{"compound": "BaNi(CO3)2", "space_group": "R-3", "method": "r2SCAN+U", "elastic constant C15 [GPa]": -12.2}
{"compound": "Na2CS3", "space_group": "C2/c", "method": "r2SCAN", "elastic constant C11 [GPa]": 26.4, "elastic constant C12 [GPa]": 11.9, "elastic constant C13 [GPa]": 16.0, "elastic constant C22 [GPa]": 35.2, "elastic constant C23 [GPa]": 9.0, "elastic constant C33 [GPa]": 27.3}
{"compound": "GeSeS", "space_group": "Pmm2", "method": "r2SCAN+rVV10", "elastic constant C11 [GPa]": 154, "elastic constant C12 [GPa]": -3.9, "elastic constant C13 [GPa]": 8.8, "elastic constant C22 [GPa]": 129, "elastic constant C23 [GPa]": 10.4, "elastic constant C33 [GPa]": 27.1}
{"compound": "CuGe2P3", "space_group": "Cc", "method": "r2SCAN", "elastic constant C46 [GPa]": -14.6}
{"compound": "Mn3F8", "space_group": "Cc", "method": "r2SCAN+U+rVV10", "elastic constant C11 [GPa]": 76.8, "elastic constant C12 [GPa]": 27.3, "elastic constant C13 [GPa]": 22.6, "elastic constant C22 [GPa]": 112, "elastic constant C23 [GPa]": 19.0, "elastic constant C33 [GPa]": 20.9}
{"compound": "Ca2InGe2", "space_group": "P4/mbm", "method": "r2SCAN", "elastic constant C11 [GPa]": 85.4, "elastic constant C12 [GPa]": 41.7, "elastic constant C13 [GPa]": 26.6, "elastic constant C33 [GPa]": 105, "elastic constant C44 [GPa]": 43.8, "elastic constant C66 [GPa]": 44.4}
{"compound": "SrMoON2", "space_group": "P1", "method": "r2SCAN", "elastic constant C45 [GPa]": 2.7, "elastic constant C46 [GPa]": -1.0, "elastic constant C56 [GPa]": -15.8}
{"compound": "BaAu2Ga5", "space_group": "C2/m", "method": "r2SCAN", "elastic constant C46 [GPa]": -10.8}
{"compound": "V2W4Mo", "space_group": "P1", "method": "r2SCAN", "elastic constant C44 [GPa]": 124, "elastic constant C55 [GPa]": 109, "elastic constant C66 [GPa]": 120, "elastic constant C14 [GPa]": 3.6, "elastic constant C15 [GPa]": -9.8, "elastic constant C16 [GPa]": -26.8}
{"compound": "Na2Mn2(C2O4)(SO3)2·2H2O", "space_group": "C2/c", "method": "r2SCAN+U+rVV10", "elastic constant C46 [GPa]": -7.8}
{"compound": "Ni2SbSe2", "space_group": "P63/mmc", "method": "r2SCAN+rVV10", "elastic constant C11 [GPa]": 149, "elastic constant C12 [GPa]": 87.3, "elastic constant C13 [GPa]": 33.2, "elastic constant C33 [GPa]": 61.1, "elastic constant C44 [GPa]": 20.6}
{"compound": "D03 Cu3Al", "method": "r2SCAN", "elastic constant C11 [GPa]": 160, "elastic constant C12 [GPa]": 148, "elastic constant C44 [GPa]": 119}
{"compound": "Ag2Nb4O7(SeO3)4", "space_group": "P-1", "method": "r2SCAN", "elastic constant C44 [GPa]": 24.3, "elastic constant C55 [GPa]": 30.9, "elastic constant C66 [GPa]": 32.7, "elastic constant C14 [GPa]": -2.1, "elastic constant C15 [GPa]": 0.5, "elastic constant C16 [GPa]": 9.8}
{"compound": "Y2Au3Al6", "space_group": "P-62m", "method": "r2SCAN", "elastic constant C11 [GPa]": 163, "elastic constant C12 [GPa]": 63.6, "elastic constant C13 [GPa]": 83.1, "elastic constant C33 [GPa]": 121, "elastic constant C44 [GPa]": 38.9}
{"compound": "Sr3Pd4Sn2", "space_group": "C2/m", "method": "r2SCAN", "elastic constant C44 [GPa]": 30.5, "elastic constant C55 [GPa]": 19.8, "elastic constant C66 [GPa]": 19.0, "elastic constant C15 [GPa]": -5.0, "elastic constant C25 [GPa]": 6.6, "elastic constant C35 [GPa]": 9.1}
{"compound": "Sc4CS2", "space_group": "Cmmm", "method": "r2SCAN", "elastic constant C44 [GPa]": 60.9, "elastic constant C55 [GPa]": 87.7, "elastic constant C66 [GPa]": 59.1}